Calculations on a sheet of aluminum bismuth selenide AlBiSe (P2<sub>1</sub>/m) (1 layer) with HSE06+D3 yield an ionization energy of 4.63 eV.
Calculations on the (11-20) face of BaSiF<sub>6</sub> (R-3m) (10.8 Å film) with HSEsol+SOC yield an ionization energy of 10.34 eV.
Calculations on the (100) face of ordered In<sub>0.4</sub>Ga<sub>0.6</sub>As<sub>0.4</sub>Sb<sub>0.6</sub> (Imm2) (8.6 Å film) with PBEsol yield an ionization energy of 4.55 eV.
Calculations on the (11-20) surface of LaScO3 (P-6m2) (17.8 Å film) with r2SCAN yield an ionization energy of 5.03 eV.